Within HSE06, Zr2CoNiBi2 (P-4m2) (remark: doubtful) is found to have an excess enthalpy over a mechanical mixture of F-43m ZrNiBi and F-43m ZrCoBi of -1.751 meV/atom.